Calculated properties

With HISS, we obtain for Al6PAs3Sb2 (P3m1) a calculated widest gap in the density of states around EF of 1.505 eV and a calculated energy gap between occupied and unoccupied states of 1.505 eV.

With DFT (r2SCAN), we obtain for neutral interstitial C (C_{i}) in CrMo3Ta2C6 (P3m1) (48 atoms per supercell) a maximum change in position of a host atom of 0.080 angstrom.

With hybrid DFT (HSE06), we obtain for a slab model of the (100) surface of WTa4 (thickness ≈ 7 Å, indexed as {210} in the underlying cubic cell, Mo substituted for the outermost Ta) a work function Φ of 4.1 eV.

With DFT (r2SCAN), we obtain for a substitutional Fe impurity at the Zr site (Fe_{Zr}) in ZrGeO4 (zirconium germanate) (C2/c) (on 1 of 4 sublattice sites) a lattice constant a of 6.821 angstrom, a b lattice parameter of 10.66 angstrom, a cell length c of 4.819 angstrom, an average distance from the dopant site to its 8 nearest neighbors of 2.183 angstrom and a change in cell volume per atom of -1.283 %.

Calculations on SnZnAsSb(010) (Cc) (12.9 Å thick film) with DFT (r2SCAN) yield an electron affinity (EA) of 4.4 eV.

With hybrid DFT (HSE06), we obtain for the (101) surface of Ag4Sn (I4/m) (7.1 Å film) a calculated bandgap of 0.0 eV.

Calculations on Pd4RuFe3Sc8 (I4/mmm) with SevenNet-0 (machine-learned potential) yield a G_VRH of 16.43 GPa, an E_Hill of 47.19 GPa, an ω_max(Γ) of the simulation cell of 258.3 cm^-1, an energy of mixing ΔE_mix (reference states: Sc2RuPd and Sc2FePd, both in space group P4/mmm) of -0.652 meV per atom, a Poisson's ratio from the Hill-averaged bulk and shear moduli of 0.436 and a vL (polycrystal) of 4.711 km s⁻¹.

With DFT (r2SCAN), we obtain for Mg6S5Se (C222) a conduction-band effective mass of 0.28 mₑ.